Calculated properties

We ran r2SCAN+U on Fe1 Ge2 O6 Zn1 (No. 15) and found that its elastic constant (C44) is 66.2 GPa, its elastic constant (C55) is 44.9 GPa, its elastic constant (C66) is 39.8 GPa, its elastic constant (C15) is 37.7 GPa, its elastic constant (C25) is 35.1 GPa and its elastic constant (C35) is 24.7 GPa.